Computed values

compound; space group; system; functional; result
L12 NbZn₃; Pm3̄m; -; r²SCAN; nearest neighbours (Nb–Zn) 2.76 Å
Cu2NiSbS4; I-42m; -; r²SCAN; "nearest neighbours (Ni–S) 2.22 Å; nearest neighbours (Cu–S) 2.30 Å; nearest neighbours (Sb–S) 2.49 Å"
C7H7N5O2S; P-1; -; r2SCAN+rVV10; mean electron effective mass 7.20 m_e
CuV₃(PO₄)₄; Pm; -; HSE; "sizes of the largest moments within atomic spheres (V) 1.53 μB; sizes of the largest moments within atomic spheres (Cu) 0.77 μB"
FeZr₆Br₁₄; Cmce; 57Fe Mössbauer resonance; r2SCAN+rVV10; "isomer shift against α-iron (Fe) -0.99 mm/s; quadrupole splitting (Fe) -0.08 mm/s; field gradient Vzz (Fe) -0.44 ×10²¹ V/m²; field gradient's asymmetry (Fe) 0.56"
Pd₅CuAg₂; I4/mmm; -; r²SCAN; states at the Fermi level 0.74 per eV per atom
Y₄GeSbSe₂; P2/m; -; r2SCAN+rVV10; "nearest neighbours (Y–Ge) 2.87 Å; nearest neighbours (Y–Se) 2.92 Å; nearest neighbours (Y–Sb) 2.99 Å"
PbLuCuSe₃; Cmcm; -; r²SCAN; formation energy -1.1 eV/atom
Ta₂V₃B₂; C2/m; -; r²SCAN; "interband ε2 (3 eV) 20; interband ε2 (5 eV) 12"
SrHgF₅; C2/c; -; HSE; "calculated least direct gap 1.30 eV; calculated band gap with spin-orbit coupling 1.31 eV"
Mg₂PtAl₃; P6₃/mmc; -; r²SCAN; resistivity times mean free path along worst axis 17.0 ×10⁻¹⁶ Ω m²
RhIr₅Ga₆; Cmmm; -; r²SCAN; "absorption of a small sphere in water (400 to 700 nm) 14 μm²/μm³; absorption of a small sphere in water (700 to 1350 nm) 6.4 μm²/μm³"